{"formula": "RhAg₂Cu₃", "sg": "P3m1, no. 156", "xc": "MACE-MPA-0 (machine-learned potential)", "C44 [GPa]": 32.83, "Voigt-Reuss-Hill Poisson ratio ν_VRH": 0.341, "longitudinal wave velocity of the polycrystalline aggregate [km s⁻¹]": 4.263, "aggregate shear-wave velocity VS [km s⁻¹]": 2.093, "θD^el [K]": 286.4}